## free-standing slab model of the anatase (I41/amd) TiO2 (112) surface containing 10 cation layers, bare
LDA on r²SCAN+rVV10 geometries results
remark: not checked against measurements; these methods wrongly put other TiO2 phases below rutile
energy relative to bulk rutile (P42/mnm): 162.5 meV per cation
E_bulk(parent crystal) − E_bulk(rutile, P42/mnm): -35.8 meV per cation